Calculated properties

formula & space group & case & method & remark & result & lab value \\
\hline
bare (110)-oriented molybdenum surface & - & ordered monolayer of the phosphonic acid C18H39O3P (R-PO(OH)2 → RPO3* + H2, R = octadecyl), areal density 4.77 nm⁻², 1-molecule supercell & optB88-vdW on rev-vdW-DF2 geometries & not checked against measurements; noisy by about 0.05 eV & work function of the surface without the monolayer 4.85 eV & - \\
β-Ga$_2$O$_3$ & - & vacancy-vacancy pair (V$_{\mathrm{O}}$–V$_{\mathrm{Ga}}$), charge 0, spin 1/2, on the Ga site with 4 O at a mean 1.84 Å and the O site with 3 Ga at a mean 1.91 Å, about Cs symmetry, nucleus: Ga with 6 O at 1.96 to 2.03 Å, part of the defect, 3.67 Å from the atom with the most spin & r2SCAN on HSE06 geometries & the isotropic part lacks core polarization; in a test radical the isotropic part was over 25% off the all-electron value & gallium-69 contact hyperfine constant -5.39 MHz; ⁶⁹Ga anisotropic hyperfine parameter b (A∥ = a + 2b) 0.39 MHz & - \\
non-crystalline In-Ga oxide of metal composition In:Ga = 3:1 & - & O atom (neighbours Ga at 1.86 Å (which has 4 O), In at 2.07 Å (5 O), In at 2.08 Å (5 O); 3.33 Å from the defect) at an O vacancy holding one H (charge +1; as H on metal; the missing O was bonded to 3 In and 1 Ga; nearest metals In at 2.1 Å, In at 2.4 Å, In at 2.5 Å, Ga at 3.2 Å and Ga at 3.4 Å) & r²SCAN & such values missed their lab check; a learned potential made the glass; includes a lasting rearrangement of the glass & C_Q(¹⁷O) 3.70 MHz; EFG asymmetry parameter η 0.53 & - \\
α-cristobalite SiO2(101) with 4.9 Si-H per nm² & - & etch step (*O)3SiH + HF(g) + NH3(g) → (*O)3SiF + H2(g) + NH3(g) (HF replacing H, with NH3 as the proton's relay), 1.63 nm² cell & HSE06-D3(BJ)//r2SCAN+rVV10 & not checked against measurements & total binding energy of the two coadsorbed reactants relative to the free molecules and surface (negative if bound) -0.90 eV; reaction energy ΔE$_r$ (free reactants → free products) -1.32 eV; energy of the adsorbed products relative to the separated reactants -1.61 eV; combined desorption energy of the two volatile products 0.28 eV & - \\
gas-phase ligand exchange between SiH$_2$I$_2$ and Al(CH$_3$)$_3$ to form SiHI$_2$CH$_3$ and AlH(CH$_3$)$_2$ & - & - & ωB97M-V//ωB97X-D3(BJ) & not checked against measurements & H(products) − H(reactants) at 298 K -13.2 kJ mol⁻¹; Gibbs free energy of reaction at 100 °C and 1 bar -15.5 kJ mol⁻¹; Gibbs free energy of reaction at 200 °C and 1 bar -16.5 kJ mol⁻¹; Gibbs free energy of reaction at 300 °C and 1 bar -17.6 kJ mol⁻¹; Gibbs free energy of reaction at 400 °C and 1 bar -18.7 kJ mol⁻¹ & - \\
β-Si$_3$N$_4$ & No. 176 & Pt replacing Si & HSE & spin-orbit coupling matters here, and is left out; less sure for a partly filled d or f shell; the host's gap may be too narrow & (+/0) charge transition level above the VBM 0.84 eV; (+/0) charge transition level below the CBM 4.92 eV; (0/−) charge transition level above the VBM 2.06 eV; (0/−) charge transition level below the CBM 3.70 eV; (−/2−) charge transition level above the VBM 3.22 eV; (−/2−) charge transition level below the CBM 2.55 eV & - \\
gaseous TiI2 & - & name: titanium diiodide & ωB97M-V//ωB97X-D3(BJ) & not checked against measurements; a ground state's spin is unsure & adiabatic electron affinity E$_{ea}$ 1.67 eV & - \\
B-doped layered hexagonal GaN (8.33% of cation sites, layers held flat) & - & zero stress, one Ga$_{44}$B$_4$N$_{48}$ special quasirandom structure (SQS) & HSE06 on r2SCAN+rVV10 geometries & not checked against measurements & total energy difference with respect to the wurtzite phase 431.9 meV per formula unit & - \\
baddeleyite-type HfO$_2$ & - & W replacing Hf, defect charge of +2 & r²SCAN & - & Bader effective charge of an individual Hf atom at a distance of 3.6 Å from the defect center 2.66 e; Bader effective charge of an individual O atom at a distance of 3.6 Å from the defect center -1.29 e; Bader effective charge of an individual Hf atom at a distance of 3.9 Å from the defect center 2.67 e & - \\
amorphous In-Ga-Zn oxide (In:Ga:Zn = 2:1:2) & - & In atom (neighbours O at 2.13, 2.17, 2.18, 2.21, 2.21 and 2.24 Å; nearest metal Zn at 2.96 Å; 4.85 Å from the defect) at an O vacancy (charge +1; the missing O was bonded to 1 In and 3 Zn; nearest metals In at 2.2 Å, Zn at 2.2 Å, Zn at 2.3 Å, Zn at 2.5 Å and Zn at 3.7 Å) & HSE06 on r2SCAN geometries & not checked against measurements; a learned potential made the glass; it may ionize in a larger cell; this method's Ga and In couplings were 30 to 70% too small in two measured radicals; the isotropic part lacks core polarization; this form is never the stable one in HSE06 & a$_{iso}$(¹¹⁵In) 116 MHz; weakest principal hyperfine coupling to the indium-115 nucleus 115 MHz; intermediate-magnitude principal value of the ¹¹⁵In hyperfine tensor 116 MHz; ¹¹⁵In HFCC (largest-magnitude principal component) 117 MHz & - \\
breaking of the silicon-silicon bond in SiH$_2$(SiH$_3$)-SiH$_3$ (a molecular model of silicon) by HF under aqueous conditions & - & adduct-free direct pathway, 1 M etchant, 3 added explicit waters & PBE0-D3(BJ)/SMD//B3LYP-D4 & this method missed its lab check & Gibbs free energy of association of the separated reactants into the reactant complex at 25 °C 27.6 kJ mol⁻¹; Gibbs energy of activation Δ‡G at 25 °C referenced to the separated reactants (Si–F bond making, Si–Si bond breaking, 3 hydrogen transfers) 108.6 kJ mol⁻¹; relative Gibbs energy of the post-reaction complex (25 °C, separated reactants as zero) -22.0 kJ mol⁻¹ & - \\
reaction cyclo[C(CH3)CH2CH2CHCH]* → MeCpH* + H* on Ir(111) & - & MeCpH: 1-methylcyclopentadiene & harmonic transition-state theory on r2SCAN+rVV10//rev-vdW-DF2 & the same calculation in rev-vdW-DF2 missed its lab check on barriers & log10(k$_f$/s⁻¹) at 200 °C 11.4; log10(k$_f$/s⁻¹) at 300 °C 11.6; log10(k$_f$/s⁻¹) at 400 °C 11.8; log10 of the reverse rate constant in s⁻¹ at 300 °C, per site at unit coverages 5.5 & - \\
gas-phase reaction SiMe3(NiPr2) → SiMe3(NHiPr) + propene & - & - & CCSD(T)//PBE0-D3(BJ) & not checked against measurements & molar enthalpy of reaction, Δ_rH_m, at 298 K 53.1 kJ mol⁻¹ & - \\
*SiCl$_2$N(CH$_3$)$_2$ → *SiClN(CH$_3$)$_2$ + *Cl on CoSi$_2$(111) (Si-terminated) & - & - & rev-vdW-DF2 & this method missed its lab check & forward barrier E$_a$,fwd, referenced to the adsorbed reactant 0.57 eV & - \\
gaseous ZrMe3 & - & name: trimethylzirconium & ωB97X-D3(BJ) & - & central atom–ligand distance d(Zr–C) 2.213 Å; C–Zr–C angle 115 degrees & - \\
amorphous oxide with a metal composition of In:Ga:Zn = 1:2:1 & - & In atom (bonded to 5 O; 3.85 Å from the defect) at an O vacancy holding one H (charge +1; as H on metal; the missing O was bonded to 1 In, 2 Ga and 1 Zn; nearest metals Ga at 1.8 Å, Ga at 2.1 Å, In at 2.2 Å, Zn at 2.4 Å and Zn at 3.6 Å) & r²SCAN & not checked against measurements; a learned potential made the glass; without the cell's charged background, about 0.2 eV higher per unit of positive charge; with the core hole its sign may differ & initial-state In 1s core-level shift (CLS) from the mean In binding energy in the defect-free film 0.24 eV; initial-state In 1s core-level shift (CLS) from the same atom's binding energy in the pristine structure -0.04 eV & - \\
LiPd$_2$Tl & No. 139 & - & r²SCAN & - & a 4.151 Å; cell length c 7.499 Å & a = 4.137, c = 7.318 Å (ternary variant of Al3Ti type) \\
non-crystalline Ga-Zn oxide of metal composition Ga:Zn = 2:1 & - & Ga atom (bonded to 4 O; 3.49 Å from the defect) at an O vacancy holding one H (charge -1; as H on metal; the missing O was bonded to 3 Ga; nearest metals Ga at 1.4 Å, Ga at 1.6 Å, Ga at 2.2 Å, Ga at 3.4 Å and Zn at 3.4 Å) & r²SCAN & such values missed their lab check; a learned potential made the glass; metals trap two of the electrons, and in HSE06 such forms are almost never as stable as charge +1; the sign means little, as η is near 1 & gallium-71 quadrupolar coupling C_Q -26.4 MHz; EFG asymmetry parameter η 0.97 & - \\
reaction Ru(cymene)(tmm)(g) + 4 CH3CH2OH(g) → Ru(s) + 4 CH3CHO(g) + 7 C2H4(g) & - & cymene: p-cymene, tmm: trimethylenemethane & ωB97M(2) with measured sublimation enthalpies & the same calculation in ωB97M-V missed its lab check & 298 K reaction enthalpy 5.67 eV & - \\
initially bare Al(110), after adsorbing 1.1 N per nm² & - & reaction 1/2 N2(g) → N(surface), 0.90 nm² cell & RPBE//r2SCAN+rVV10 & r2SCAN+rVV10 missed its lab check & mean reaction energy between zero coverage and this coverage -0.70 eV & - \\
an O vacancy near the interface of amorphous SiO2 on amorphous InGaZnO4 (model 2) & - & 6.4 Å into the amorphous InGaZnO4 from interface 2, at a site bonded to 2 Ga + 1 In + 1 Zn, Fermi level at the VBM of amorphous InGaZnO4, against O2 molecules & HISS & one site in one model; includes a wider rearrangement of the stack; not converged with the cell's size; a lower structure may be missing; not checked against measurements & defect formation energy E$_f$ for q = +2 -3.17 eV & - \\
gas-phase dissociation AlMeCl2 → AlMeCl + Cl & - & - & CCSD(T)//ωB97X-D3(BJ) & not checked against measurements & 0 K bond dissociation energy 5.12 eV & - \\
isolated CH$_4$ molecule on a freestanding monolayer of hexagonal BN with a four-atom nanopore (one nitrogen atom and its three neighbors missing) whose 6 rim atoms are replaced by oxygen & - & - & RPBE-D3(0) on r2SCAN+rVV10 geometries & r2SCAN+rVV10 missed its lab check on the few such cases measured; partly strain, at r2SCAN+rVV10's lattice constant & potential energy at the permeation saddle point relative to infinite gas–sheet separation 1.97 eV; permeation barrier from the physisorbed state 2.11 eV & - \\
amorphous oxide with a metal composition of In:Ga:Zn = 1:1:2 & - & O atom (neighbours Zn at 1.98 Å (which has 4 O), Zn at 2.01 Å (4 O), Zn at 2.12 Å (4 O), In at 2.25 Å (5 O); 2.31 Å from the defect) at interstitial H (charge 0; as H on metal; nearest metals Zn at 1.8 Å, Zn at 2.4 Å, Zn at 2.4 Å, Zn at 2.7 Å and Zn at 3.1 Å) & HSE06 on r2SCAN geometries & a learned potential made the glass; this form is never the stable one in HSE06 & s-channel spin population in the atom's projector augmented-wave sphere 0.006 electrons; p-orbital spin population in the atom's PAW sphere 0.123 electrons & - \\